{"compound": "Mn5Si3-type Zr5Si3", "space_group": "P63/mcm, hexagonal", "system": "anion: Si", "method": "r²SCAN", "reaction energy for hydrolysis to SiH4 [eV per H₂O]": -1.77}